* orthorhombic scandium niobium silicide ScNbSi2 [Pmc2_1], neutral Si interstitial (Si_i), calculated in a cell of 32 atoms: DFT (PBE) density of states within about 0.4 eV of the Fermi level 0.385 states/eV per atom
* Ti5CoIn2N2 [I4/mmm], Zr substituting for Ti (site 2 of 2), 20% Zr: DFT-LDA (remark: not the ground state) density of states within about 0.4 eV of the Fermi level 0.972 states/eV per atom, net spin moment of the cell 0.001 μB, largest spin moment on one atom 0.000 μB
* cubic intermetallic AuSn2 [Fm-3m], neutral missing Sn atom (V_Sn), calculated in a cell of 24 atoms: DFT (PBEsol) density of states within about 0.4 eV of the Fermi level 0.447 states/eV per atom
* monoclinic strontium calcium aluminum silicide SrCaAl4Si4 [P2/m]: DFT (PBE) density of states within about 0.4 eV of the Fermi level 0.132 states/eV per atom
* ThCr2Si2-type BaNi2As2: r2SCAN meta-GGA density of states within about 0.4 eV of the Fermi level 0.700 states/eV per atom
* trigonal Pt3S2Se4 [P3m1]: DFT (PBEsol) density of states within about 0.4 eV of the Fermi level 0.208 states/eV per atom
* monoclinic intermetallic Ru4Co2Cu2Al7 [Cm]: r2SCAN meta-GGA density of states within about 0.4 eV of the Fermi level 0.424 states/eV per atom, spin polarisation near the Fermi level -21.83 %, largest spin moment on one atom 2.221 μB
* rhombohedral Zr6CN3 [R3], S dopant on a N site (S_N) (site 1 of 3), 1 in every 9 substituted: r2SCAN meta-GGA density of states within about 0.4 eV of the Fermi level 0.498 states/eV per atom
* Sn9Si7 [Cmm2]: r2SCAN meta-GGA density of states within about 0.4 eV of the Fermi level 0.045 states/eV per atom
* Heusler LiPd2Ga, neutral Pd-on-Li antisite defect (Pd_Li), calculated in a cell of 32 atoms: DFT (PBEsol) (remark: doubtful) density of states within about 0.4 eV of the Fermi level 0.367 states/eV per atom
* hexagonal WNbS2Se2 [P-6m2], neutral W interstitial (W_i), calculated in a cell of 24 atoms: PBE+D3(BJ) density of states within about 0.4 eV of the Fermi level 0.378 states/eV per atom
* TaNbC2 [P3m1]: DFT-LDA density of states within about 0.4 eV of the Fermi level 0.323 states/eV per atom